## LiMoN2 (R3m, No. 160)
r²SCAN results
remark: the magnetic order is undecided
magnetic moment: 0.08 μB per atom

## ordered Sb2Se0.75S2.25 (P-1, No. 2)
HSE06+D3 results
magnetic moment: 0.00 μB per atom

## LaTe (P63/mmc, No. 194)
r²SCAN+rVV10 results
magnetic moment: 0.00 μB per atom

## PbZnO2 (Pbca, No. 61)
r²SCAN results
magnetic moment: 0.00 μB per atom

## Cu2Al2Te3Se (C2, No. 5)
r²SCAN+rVV10 results
magnetic moment: 0.00 μB per atom

## HfTa3Nb4 (Im-3m, No. 229)
r²SCAN results
magnetic moment: 0.00 μB per atom

## Ba3GaN3HF (Pnma, No. 62)
r²SCAN results
magnetic moment: 0.00 μB per atom

## TlSbSe2 (R-3m, No. 166)
r²SCAN+rVV10 results
magnetic moment: 0.00 μB per atom